Calculated properties

DFT-HSE06 gives Hf at the Si position (Hf_{Si}) in 4H-SiC (neutral defect on a quasi-cubic Si site of the 4H lattice) (remark: from a small supercell, whose images affect the defect strongly) a shortest Hf–C distance around Hf (×3) of 2.07 Å, a harmonic hafnium–carbon stretch constant for the 3 closest carbon atoms of 16.2 eV/Å², a distance between Hf and its 4th closest C neighbour of 2.11 Å and a bond-stretching force constant k between Hf and its 4th closest C atom of 13.9 eV/Å².